We ran DFT-HSE06 on monoclinic In2Ga2PSb3 in #8 and found that its computed smallest direct gap is 0.605 eV. We ran DFT-HSE06 on tetragonal HgGa2Se4 in #111 and found that its computed smallest direct gap is 1.588 eV. As measured, HgGa2Se4 (thiogallate, I-4) has a smallest direct gap of 1.95 eV (300 K, optical). When trigonal Hf2TiGeC4 in #156 is calculated with DD-RSH-CAM, the computed smallest direct gap is 1.813 eV. We ran DFT-PBEsol on monoclinic GaAlB2N4 in #8 (-2.4% biaxial strain in the (100) plane) and found that its computed smallest direct gap is 3.815 eV. When orthorhombic BaYCuS3 in #63 (+3.38% shear strain between [001] and [010]) is calculated with DFT-PBEsol, the computed smallest direct gap is 1.254 eV. When orthorhombic GaAlNP in #26 (at 3 GPa) is calculated with DFT-r2SCAN, the computed smallest direct gap is 0.741 eV. When monoclinic Rb2TiBr4I2 in #12 is calculated with CAM-B3LYP, the computed smallest direct gap is 5.239 eV. We ran GFN1-xTB (tight binding) on 8H-SiC in #186 (+0.5% biaxial strain in the (0001) plane) and found that its computed smallest direct gap is 2.844 eV. Experimentally, unstrained SiC (cubic, F-43m) has a smallest direct gap of 6.0 eV (300 K). We ran WC on hexagonal RbAgTe in #194 and found that its computed smallest direct gap is 0.337 eV. When monoclinic GaAl2As2Bi in #8 (on the lattice of GaAl2As2Sb) is calculated with ωB97X, the computed smallest direct gap is 5.189 eV. We ran DFT (LDA) on rhombohedral Ca2ScNbO6 in #148 (on the lattice of Sr2ScNbO6) and found that its computed smallest direct gap is 3.211 eV. When AuBr3 in P-1 (at 3 GPa) is calculated with DD-RSH-CAM, the computed smallest direct gap is 1.750 eV. When RbPbH2 in C2 is calculated with N12-SX, the computed smallest direct gap is 2.206 eV and the hole mass (harmonic mean over directions) is 1.209 m_e. We ran DFT-r2SCAN on rhombohedral Ga3Al5As4Sb4 in #160 and found that its computed smallest direct gap is 0.170 eV. We ran DFT-PBEsol on trigonal LaPtSbO6 in #149 (+1.6% biaxial strain in the (0001) plane, other dimensions held) and found that its computed smallest direct gap is 2.335 eV. When rhombohedral MgPb3SeTe3 in #160 is calculated with vdW-DF-C09, the computed smallest direct gap is 1.006 eV.